Task: estimate the DFT-PBEsol result for In2TaNbO8 in P2, no. 3.
Answer: aggregate compressional wave velocity V_P 6.099 km/s, v_t (polycrystal) 3.073 km/s and elastic Debye temperature θ_D 447.0 K

Task: estimate the DFT-PBEsol result for La3RhO7 in Cmcm.
Answer: aggregate compressional wave velocity V_P 5.407 km/s, v_t (polycrystal) 2.907 km/s and elastic Debye temperature θ_D 400.9 K

Q: What does WC give for Li3TeF in Pm-3m?
A: The aggregate compressional wave velocity V_P is 4.939 km/s, the v_t (polycrystal) is 3.052 km/s and the elastic Debye temperature θ_D is 408.7 K.

Q: What does DFT-PBEsol give for rock-salt SnTe in Fm-3m?
A: The aggregate compressional wave velocity V_P is 3.641 km/s, the v_t (polycrystal) is 2.144 km/s and the elastic Debye temperature θ_D is 224.9 K.
Measurements on SnTe (Fm-3m) find a longitudinal speed of sound of 3.23 km/s (298 K), a transverse speed of sound of 1838 m/s and a Debye temperature of 140 K (cubic).

Task: estimate the DFT-PBEsol result for Ba3SrPo4 in Pm-3m, no. 221.
Answer: aggregate compressional wave velocity V_P 2.824 km/s, v_t (polycrystal) 1.598 km/s and elastic Debye temperature θ_D 151.0 K

Q: What does DFT-r2SCAN give for AlIn2B3P3Sb3 in P31m, no. 157?
A: The aggregate compressional wave velocity V_P is 5.622 km/s, the v_t (polycrystal) is 3.346 km/s and the elastic Debye temperature θ_D is 399.6 K.

Q: What does DFT-HSE06 give for galena (PbS) in Fm-3m?
A: The aggregate compressional wave velocity V_P is 3.678 km/s, the v_t (polycrystal) is 2.097 km/s and the elastic Debye temperature θ_D is 232.5 K.
When it is measured, the longitudinal speed of sound is 3.77 km/s (galena), the transverse speed of sound is 1840 m/s, or 1.84 km/s (cubic, 298 K) and the Debye temperature is 227 K (cubic, single crystal).

Q: What does DFT-PBEsol give for MoCu2Ru2Ni3 in Pmm2?
A: The aggregate compressional wave velocity V_P is 5.796 km/s, the v_t (polycrystal) is 2.766 km/s and the elastic Debye temperature θ_D is 403.2 K.